DFT results

| formula | symmetry | theory | shortest distance from I to its first shell of neighbours [Å] | longest distance from I to its first shell of neighbours [Å] |
|---|---|---|---|---|
| β-bismuth monoiodide | C2/m, #12 | r2SCAN+D3(BJ) | 3.110 | 3.124 |